{"formula": "wurtzite-structure ZnO containing 16.7 at.% lithium and 16.7 at.% aluminum relative to total cations", "case": "stress-free, one quasi-random Zn32Li8Al8O48 cell, lowest unconstrained path found for polarization reversal in 48 formula units", "xc": "LDA", "remark": "not checked against measurements", "switching barrier [meV per formula unit]": 46.1}